Simulation summary

According to r2SCAN, Ca3Ag2Al7 in R-3m, No. 166 has a CIELAB lightness of 82, a CIELAB red-green coordinate a* of 0.00, a color parameter b* of 1 and a CIELAB chroma C* of 1.
At the r2SCAN level, Sc4In3Si in Pmm2, No. 25 shows a CIELAB lightness of 73, a CIELAB red-green coordinate a* of -1, a color parameter b* of 4 and a CIELAB chroma C* of 4.
At the r2SCAN level, Hf5Zr2Co2Pd in P4/mbm, No. 127 shows a CIELAB lightness of 78, a CIELAB red-green coordinate a* of -1, a color parameter b* of 1 and a CIELAB chroma C* of 1.
According to r2SCAN, Nb3CrMn2 in P4/mmm has a CIELAB lightness of 82, a CIELAB red-green coordinate a* of -1, a color parameter b* of -1 and a CIELAB chroma C* of 2.
According to r2SCAN, U4Al7Si5 in I4/mmm has a CIELAB lightness of 79, a CIELAB red-green coordinate a* of 3, a color parameter b* of 1 and a CIELAB chroma C* of 3.
At the r2SCAN level, Y4PdAl3 in P4/mmm, No. 123 shows a CIELAB lightness of 81, a CIELAB red-green coordinate a* of 1, a color parameter b* of 4 and a CIELAB chroma C* of 4.
At the r2SCAN level, NiV2S4 in Fd-3m shows a CIELAB lightness of 65, a CIELAB red-green coordinate a* of 3, a color parameter b* of -2 and a CIELAB chroma C* of 3.
According to r2SCAN, RhAg2Zn5 in I4/mmm, No. 139 has a CIELAB lightness of 80, a CIELAB red-green coordinate a* of 7, a color parameter b* of 6 and a CIELAB chroma C* of 9.
According to r2SCAN, NbNiB in Cmcm, No. 63 has a CIELAB lightness of 79, a CIELAB red-green coordinate a* of 0.00, a color parameter b* of 2 and a CIELAB chroma C* of 2.
According to r2SCAN, Ni4Ga3Al in P4/mmm, No. 123 has a CIELAB lightness of 71, a CIELAB red-green coordinate a* of -7, a color parameter b* of -2 and a CIELAB chroma C* of 8.
At the r2SCAN level, V8Ga in Fmmm shows a CIELAB lightness of 79, a CIELAB red-green coordinate a* of 2, a color parameter b* of 1 and a CIELAB chroma C* of 3.
At the r2SCAN level, TiMn2C in P4/nmm, No. 129 shows a CIELAB lightness of 74, a CIELAB red-green coordinate a* of 1, a color parameter b* of 1 and a CIELAB chroma C* of 2.